[DFT-r2SCAN] lithium gadolinium rhodium antimonide LiGdRhSb in F-43m, 155Gd Mössbauer spectroscopy: isomer shift δ at the Gd site referred to a source embedded in SmPd3 = 0.35 mm/s, quadrupole coupling eQV_zz at the Gd site = -0.02 mm/s, electric field gradient Vzz at Gd = -0.04 ×10²¹ V/m², EFG asymmetry (Gd) = 0.00
[DFT-r2SCAN] GdY3(PO4)4 in Cm, 155Gd Mössbauer spectrum: isomer shift δ at the Gd site referred to a source embedded in SmPd3 = 0.58 mm/s, quadrupole coupling eQV_zz at the Gd site = -2.39 mm/s, electric field gradient Vzz at Gd = -5.43 ×10²¹ V/m², EFG asymmetry (Gd) = 0.29
[r2SCAN+rVV10] rubidium gadolinium yttrium telluride Rb2GdYTe4 in P-3m1, 155Gd Mössbauer spectroscopy: isomer shift δ at the Gd site referred to a source embedded in SmPd3 = 0.54 mm/s, quadrupole coupling eQV_zz at the Gd site = 0.21 mm/s, electric field gradient Vzz at Gd = 0.48 ×10²¹ V/m², EFG asymmetry (Gd) = 0.09
[DFT-r2SCAN] Gd3CCl3 in I4132, 155Gd Mössbauer spectrum: isomer shift δ at the Gd site referred to a source embedded in SmPd3 = 0.54 mm/s
[DFT-r2SCAN] gadolinium nickel silicide Gd2Ni3Si5 in Ibam, 155Gd Mössbauer spectroscopy: isomer shift δ at the Gd site referred to a source embedded in SmPd3 = 0.57 mm/s, quadrupole coupling eQV_zz at the Gd site = 2.43 mm/s, electric field gradient Vzz at Gd = 5.52 ×10²¹ V/m², EFG asymmetry (Gd) = 0.72
[DFT-r2SCAN] gadolinium silver oxide GdAg2O4 in C2/c, 155Gd Mössbauer spectroscopy: isomer shift δ at the Gd site referred to a source embedded in SmPd3 = 0.54 mm/s, quadrupole coupling eQV_zz at the Gd site = 1.04 mm/s, electric field gradient Vzz at Gd = 2.37 ×10²¹ V/m², EFG asymmetry (Gd) = 0.05
[DFT-r2SCAN] Gd1 H3 Ni1 O7 S1 in Pnma, 155Gd Mössbauer spectroscopy: isomer shift δ at the Gd site referred to a source embedded in SmPd3 = 0.60 mm/s, quadrupole coupling eQV_zz at the Gd site = -12.93 mm/s, electric field gradient Vzz at Gd = -29.4 ×10²¹ V/m², EFG asymmetry (Gd) = 0.09
[DFT-r2SCAN] gadolinium tungsten oxide Gd2W4O15 in P21/c, 155Gd Mössbauer spectroscopy: isomer shift δ at the Gd site referred to a source embedded in SmPd3 = 0.57 mm/s, quadrupole coupling eQV_zz at the Gd site = 3.49 mm/s, electric field gradient Vzz at Gd = 7.93 ×10²¹ V/m², EFG asymmetry (Gd) = 0.40
[DFT-r2SCAN] Sr2GdWO6 in C2/m, 155Gd Mössbauer spectrum: isomer shift δ at the Gd site referred to a source embedded in SmPd3 = 0.46 mm/s, quadrupole coupling eQV_zz at the Gd site = 4.03 mm/s, electric field gradient Vzz at Gd = 9.15 ×10²¹ V/m², EFG asymmetry (Gd) = 0.98
[DFT-r2SCAN] B2 GdAg, 155Gd Mössbauer spectroscopy: isomer shift δ at the Gd site referred to a source embedded in SmPd3 = 0.18 mm/s, quadrupole coupling eQV_zz at the Gd site = -1.20 mm/s, electric field gradient Vzz at Gd = -2.72 ×10²¹ V/m², EFG asymmetry (Gd) = 0.00
[r2SCAN+rVV10] Gd1 P2 Rb3 S8 in P21, 155Gd Mössbauer spectroscopy: isomer shift δ at the Gd site referred to a source embedded in SmPd3 = 0.60 mm/s, quadrupole coupling eQV_zz at the Gd site = -4.41 mm/s, electric field gradient Vzz at Gd = -10.0 ×10²¹ V/m², EFG asymmetry (Gd) = 0.08
[DFT-r2SCAN] gadolinium gold aluminum germanide GdAuAl4Ge2 in R-3m, 155Gd Mössbauer spectroscopy: isomer shift δ at the Gd site referred to a source embedded in SmPd3 = 0.58 mm/s, quadrupole coupling eQV_zz at the Gd site = 0.60 mm/s, electric field gradient Vzz at Gd = 1.35 ×10²¹ V/m², EFG asymmetry (Gd) = 0.00
[r2SCAN+rVV10] Br1 C1 Gd1 in C2/m, 155Gd Mössbauer spectroscopy: isomer shift δ at the Gd site referred to a source embedded in SmPd3 = 0.59 mm/s, quadrupole coupling eQV_zz at the Gd site = -5.69 mm/s, electric field gradient Vzz at Gd = -12.9 ×10²¹ V/m², EFG asymmetry (Gd) = 0.15
[r2SCAN+rVV10] strontium gadolinium gold telluride SrGdAuTe3 in Cmcm, 155Gd Mössbauer spectroscopy: isomer shift δ at the Gd site referred to a source embedded in SmPd3 = 0.60 mm/s, quadrupole coupling eQV_zz at the Gd site = -1.92 mm/s, electric field gradient Vzz at Gd = -4.35 ×10²¹ V/m², EFG asymmetry (Gd) = 0.93
[DFT-r2SCAN] GdCoAl4Si2 in P4/mmm, 155Gd Mössbauer spectrum: isomer shift δ at the Gd site referred to a source embedded in SmPd3 = 0.71 mm/s, quadrupole coupling eQV_zz at the Gd site = 3.70 mm/s, electric field gradient Vzz at Gd = 8.40 ×10²¹ V/m², EFG asymmetry (Gd) = 0.02
[DFT-r2SCAN] gadolinium indium oxide Gd3In5O12 in Ia-3d, 155Gd Mössbauer spectroscopy: isomer shift δ at the Gd site referred to a source embedded in SmPd3 = 0.57 mm/s, quadrupole coupling eQV_zz at the Gd site = -2.85 mm/s, electric field gradient Vzz at Gd = -6.47 ×10²¹ V/m², EFG asymmetry (Gd) = 0.89
[DFT-r2SCAN] GdCuPb in P63/mmc, 155Gd Mössbauer spectrum: isomer shift δ at the Gd site referred to a source embedded in SmPd3 = 0.55 mm/s, quadrupole coupling eQV_zz at the Gd site = -1.28 mm/s, electric field gradient Vzz at Gd = -2.90 ×10²¹ V/m², EFG asymmetry (Gd) = 0.07
[r2SCAN+rVV10] Gd1 I1 S1 in Pmmn, 155Gd Mössbauer spectroscopy: isomer shift δ at the Gd site referred to a source embedded in SmPd3 = 0.52 mm/s, quadrupole coupling eQV_zz at the Gd site = 1.38 mm/s, electric field gradient Vzz at Gd = 3.13 ×10²¹ V/m², EFG asymmetry (Gd) = 0.11
[r2SCAN+rVV10] Gd1 H2 I4 La1 in P-6m2, 155Gd Mössbauer spectroscopy: isomer shift δ at the Gd site referred to a source embedded in SmPd3 = 0.65 mm/s, quadrupole coupling eQV_zz at the Gd site = 2.62 mm/s, electric field gradient Vzz at Gd = 5.94 ×10²¹ V/m², EFG asymmetry (Gd) = 0.00
[r2SCAN+rVV10] Gd1 P1 S1 Se3 in P-1, 155Gd Mössbauer spectroscopy: isomer shift δ at the Gd site referred to a source embedded in SmPd3 = 0.56 mm/s, quadrupole coupling eQV_zz at the Gd site = -3.58 mm/s, electric field gradient Vzz at Gd = -8.14 ×10²¹ V/m², EFG asymmetry (Gd) = 0.46
[DFT-r2SCAN] Gd1 H2 O4 Y1 in Pm, 155Gd Mössbauer spectroscopy: isomer shift δ at the Gd site referred to a source embedded in SmPd3 = 0.51 mm/s, quadrupole coupling eQV_zz at the Gd site = -1.50 mm/s, electric field gradient Vzz at Gd = -3.41 ×10²¹ V/m², EFG asymmetry (Gd) = 0.59
[DFT-r2SCAN] F1 Gd1 S1 in P4/nmm, 155Gd Mössbauer spectroscopy: isomer shift δ at the Gd site referred to a source embedded in SmPd3 = 0.61 mm/s, quadrupole coupling eQV_zz at the Gd site = 1.50 mm/s, electric field gradient Vzz at Gd = 3.41 ×10²¹ V/m², EFG asymmetry (Gd) = 0.01
[r2SCAN+rVV10] K3Gd(C2O4)3·3H2O in P-1, 155Gd Mössbauer spectroscopy: isomer shift δ at the Gd site referred to a source embedded in SmPd3 = 0.59 mm/s, quadrupole coupling eQV_zz at the Gd site = 1.08 mm/s, electric field gradient Vzz at Gd = 2.46 ×10²¹ V/m², EFG asymmetry (Gd) = 0.86